formula; symmetry; case; method; remark; result
Mg; R-3m; neutral Mg vacancy (site 2 of 2), 27-atom cell, from the pure elements; PBE; -; defect formation energy 0.9 eV
MnZnF2Cl2; Cmmm; -; PET-OMat-S (machine-learned potential); -; lowest optical phonon at the zone centre (negative if imaginary) 74.40 cm⁻¹
Fe2P-type Pd2Si; -; gallium incorporated on the silicon sublattice (site 2 of 2), 16.7% Ga; r²SCAN; -; "lattice constant a 6.476 Å; lattice constant c 3.551 Å; mean distance from the doped site to its 9 nearest neighbours 2.542 Å; change in volume per atom 1.230 %"
Ga4Se3S; R3m; neutral Ga vacancy (site 3 of 4), 32-atom cell, from the pure elements; PET-OMat-S+D3(BJ) (machine-learned potential); -; defect formation energy 2.6 eV
NiAu; P4/mmm; (110) surface, 6.3 Å film; PBE; -; "mean distance to the nearest neighbour 2.623 Å; distance between the film's outermost nuclei 4.216 Å; shortest distance between two atoms 2.580 Å"
ordered Ta0.75Nb0.25SiC2; I-4m2; neutral silicon monovacancy, 32-atom cell, from the pure elements; PBEsol; -; defect formation energy 2.3 eV
Mo1 N1; P63/mmc; neutral molybdenum monovacancy (site 1 of 2), 32-atom cell, N-rich; PBE; doubtful: it includes the strain energy of another functional's geometry; defect formation energy 0.0 eV
Ag1 Br1 Cl3 Li3(100) surface; I4mm; 12.9 Å film; MACE-MPA-0+D3(BJ) (machine-learned potential); -; surface energy 0.3 J/m²